Calculated properties

CoCl<sub>3</sub> (R-3), nanosheet, 3-layer-thick film; r²SCAN+rVV10; valence band maximum below the vacuum level 7.14 eV
Ca<sub>2</sub>PN<sub>3</sub> (Cmce), (001) surface, 5.6 Å slab; PBEsol; valence band maximum below the vacuum level 4.22 eV
NaAlF<sub>4</sub> (Cmcm), (110) surface, 7.1 Å slab; vdW-DF2; valence band maximum below the vacuum level 8.65 eV
CuAsF<sub>5</sub> (C2/c), nanosheet, 1L; LDA (remark: not the ground state; doubtful: the k-points may have missed a band edge, or a crossing of bands); valence band maximum below the vacuum level 8.19 eV
Na2AgCl3 (Immm), (100) surface, 7.9 Å film; HSEsol; valence band maximum below the vacuum level 6.58 eV
BeCdHgS<sub>3</sub> (P3m1), (11-20) surface, 7.8 Å slab; revTPSS; valence band maximum below the vacuum level 5.86 eV
AgAuCl<sub>4</sub>, Cl<sub>Au</sub><sup>×</sup> defect in a sheet, supercell of 36 atoms; r²SCAN+D3(BJ)-ATM; valence band maximum below the vacuum level 7.08 eV
SrMgGe (Pnma), (001) surface, 16.9 Å slab; HISS; valence band maximum below the vacuum level 2.37 eV
TlNbOBr<sub>4</sub> (C2), nanosheet, 2-layer-thick film; r2SCAN; valence band maximum below the vacuum level 6.85 eV
CdIn4As4Se (R3m), (11-20) surface, 8.6 Å film; r2SCAN; valence band maximum below the vacuum level 5.26 eV
In<sub>2</sub>GaAlTe<sub>4</sub> (I-42m), (100) surface, 12.4 Å slab; PBEsol; valence band maximum below the vacuum level 4.85 eV
CuNbO<sub>3</sub> (P-1), (010) surface, 4.5 Å slab; PBEsol; valence band maximum below the vacuum level 5.65 eV
AuI (C2/m), nanosheet, 2-layer-thick film; sX-LDA; valence band maximum below the vacuum level 6.04 eV
SrHN (I4mm), (110) surface, 13.2 Å slab; PBEsol; valence band maximum below the vacuum level 2.38 eV
BaGaAlTe<sub>4</sub> (P4/nbm), (100) surface, 12.6 Å slab; r²SCAN+D4; valence band maximum below the vacuum level 5.64 eV
GaAl<sub>3</sub>P<sub>3</sub>As (P3m1), (11-20) surface, 7.8 Å slab; TM; valence band maximum below the vacuum level 5.73 eV
AgGaSTe (Cc), (010) surface, 4.2 Å slab; HISS; valence band maximum below the vacuum level 6.54 eV
Sn<sub>2</sub>STe (Pmc2<sub>1</sub>), (010) surface, 4.6 Å slab; r2SCAN; valence band maximum below the vacuum level 5.42 eV
Ba<sub>2</sub>OHI (C2/m), (100) surface, 6.1 Å slab; HSE06; valence band maximum below the vacuum level 5.56 eV
CeCuOS (P4/nmm), (100) surface, 3.8 Å film; HSE06; valence band maximum below the vacuum level 4.69 eV
HCdOF (Pmn2<sub>1</sub>), (100) surface, 12.1 Å slab; HSE06; valence band maximum below the vacuum level 7.41 eV
K3NbO2S2 (Fmm2), (110) surface, 13.7 Å film; r2SCAN; valence band maximum below the vacuum level 5.46 eV
Mg<sub>3</sub>S<sub>2</sub>Se (Immm), (010) surface, 7.9 Å slab; HSE06; valence band maximum below the vacuum level 5.54 eV
Ga<sub>2</sub>Al<sub>3</sub>P<sub>5</sub> (C2), (100) surface, 8.6 Å slab; TASK; valence band maximum below the vacuum level 5.44 eV
Al<sub>5</sub>As<sub>3</sub>Sb<sub>2</sub> (Cm), (010) surface, 6.2 Å slab; r2SCAN; valence band maximum below the vacuum level 5.40 eV
GaBNP (P3m1), (11-20) surface, 6.4 Å film; HSE12s+SOC; valence band maximum below the vacuum level 5.80 eV
Nb<sub>2</sub>Te<sub>3</sub> (C2/m), (010) surface, 3.6 Å slab; r2SCAN; valence band maximum below the vacuum level 4.79 eV
SrGeSe<sub>3</sub> (C2/m), (001) surface, 9.4 Å slab; HSE06; valence band maximum below the vacuum level 5.71 eV
Ba<sub>2</sub>ThAg<sub>2</sub>Se<sub>5</sub> (C2/m), (100) surface, 19.0 Å slab; PBEsol; valence band maximum below the vacuum level 4.32 eV
AcPtI, Br<sub>I</sub> defect in a sheet, 25% Br substitution; PBEsol (remark: doubtful); valence band maximum below the vacuum level 4.71 eV
MgCd<sub>2</sub>SSe<sub>2</sub> (Cmc2<sub>1</sub>), (010) surface, 3.6 Å slab; HISS; valence band maximum below the vacuum level 6.73 eV
Ag<sub>3</sub>PTe<sub>4</sub> (Pmn2<sub>1</sub>), (110) surface, 11.3 Å slab; HISS; valence band maximum below the vacuum level 5.71 eV